## CaYAgS3 in P21/m, (100) surface, 7.3 Å film
r2SCAN+SOC results
remark: doubtful: it includes the strain energy of another functional's geometry
surface energy: 0.93 J/m²

## Rb2H2Te(0 1 0) surface in C2/c, film 5.9 angstroms in thickness
SCAN+rVV10 results
remark: doubtful: it includes the strain energy of another functional's geometry
surface energy: 0.23 J/m²

## Sn12LaCa3 in P4/mmm, neutral V_Sn (site 3 of 5), 32-atom cell, μi = μi(pure element)
DFT (PBEsol) results
formation energy: 0.96 eV

## GaCoFe2 in P4/mmm, Si_Ga, 1 of 8 replaced
DFT (PBEsol) results
substitution energy: -0.67 eV

## MnNiSn in F-43m, (110) surface, 8.2 Å film
r2SCAN+rVV10 results
remark: doubtful
spin polarisation near the Fermi level: 23.15 %

## RhLaMgSi2 in I-4m2, Sn_Si, 1 of 10 replaced
r2SCAN+SOC results
remark: doubtful: it includes the strain energy of another functional's geometry
substitution energy: 0.51 eV

## Al3RhS6(11-20) surface in R-3, film 6.0 angstroms in thickness
rev-vdW-DF2 results
remark: doubtful: it includes the strain energy of another functional's geometry
surface energy: 0.76 J/m²

## In3SbTe2 in P-3m1, (10-10) surface, 11.2 Å film
HISS results
remark: doubtful: this k-mesh is coarse for a metal
work function: 4.54 eV

## CuPd12Sb3 in P4/mmm, neutral Sb_Pd (site 4 of 5), 32-atom cell, μi = μi(pure element)
DFT (PBEsol) results
formation energy: -0.15 eV

## Al3PdSr, (100) slab, ~13 Å thick
HISS results
remark: doubtful
density of states within about 0.2 eV of the Fermi level: 0.394 states/eV per atom

## 6H-FeBaO3, Re_Fe (site 1 of 2), 1 of 6 replaced
DFT (r2SCAN) results
density of states within about 0.4 eV of the Fermi level: 0.207 states/eV per atom
spin polarisation near the Fermi level: -80.61 %
net spin moment of the cell: 19 μB
largest spin moment on one atom: 3.897 μB

## Al2ZnCu4Mn in P4/mmm
DFT (PBEsol) results
lattice constant a: 3.922 Å
lattice constant c: 6.502 Å

## TiMoCo6 in P4/mmm, neutral Mo-on-Ti antisite, 32-atom cell, from the pure elements
PET-OMat-S (machine-learned potential) results
formation energy: 1.05 eV

## PdIrRu(11-20) surface in P3m1, film 6.8 angstroms in thickness
hybrid DFT (HSE06) results
calculated band gap: 0.00 eV

## Zn4Zr5Sc in P4/mmm, Hg_Zn (site 1 of 2), 1 of 16 replaced
r2SCAN+D3(BJ) results
density of states within about 0.4 eV of the Fermi level: 0.738 states/eV per atom

## GaHf5Sb3 in P6_3/mcm, Ge_Ga, 1 of 4 replaced
hybrid DFT (HSE06) results
density of states within about 0.4 eV of the Fermi level: 0.335 states/eV per atom